At the HSE12 level, Sr3Ca3Co2CuAl3 (space group Cm, monoclinic) shows a volume of 30.4 Å³/atom.

According to HSE, Ta2RhCo (space group P4/mmm, tetragonal) has a bulk modulus of 251 GPa.

At the HLE16 level, Pb2ZnSSe2 (space group Imm2, orthorhombic) shows a mean electronic relative permittivity of 7.053 and a long-wavelength refractive index (mean over directions) of 2.656.

According to GGA-PBEsol, FeIr5 (space group Cmmm, orthorhombic) (+2.4% strain along [100], no Poisson relaxation) has a net moment of 0.00 μB/atom.

At the r²SCAN level, LaYNi2 (space group Pm, monoclinic) shows a density of states within about 0.4 eV of the Fermi level of 0.736 states/eV per atom, a highest zone-centre vibration of the computed cell of 157.6 cm⁻¹ and an energy of mixing from LaNi and YNi in the Cmcm structure of 14.26 meV/atom.

According to HSE03, CaPd2Ga3 (space group P6/mmm) has a density of states within about 0.2 eV of the Fermi level of 0.422 states/eV per atom.

At the optB86b-vdW level, NaAlSnTeSe3 (space group P1, triclinic) (external pressure of 2 GPa) shows a calculated smallest direct gap of 1.686 eV.

At the MACE-MPA-0 (machine-learned potential) level, FeRhNi4 (space group Amm2, orthorhombic) shows a volume of 11.7 Å³/atom.

At the HSE06+D3 level, Xe (space group P63/mmc, hexagonal) (external pressure of 3 GPa) (remark: without LO-TO splitting) shows a top optical phonon of 80 cm-1.

At the r²SCAN level, Ca2Mg3Cu (space group R-3m, rhombohedral) shows a resistivity times mean free path, ρλ (along c) of 14.23 10⁻¹⁶ Ω m².

According to GGA-PBEsol, Al3PAsSb (space group Cm) has a hole mass (harmonic mean over directions) of 0.239 m_e, a shear modulus (Hill average) of 36.59 GPa, a Young's modulus (Hill average) of 93.02 GPa, a Poisson's ratio (Hill average) of 0.271 and a Vickers hardness (empirical estimate) of 5.524 GPa.

According to DD-RSH-CAM, Sr6ZrO8 (space group Fm-3m, cubic) (external pressure of 8 GPa) has a calculated smallest direct gap of 7.030 eV.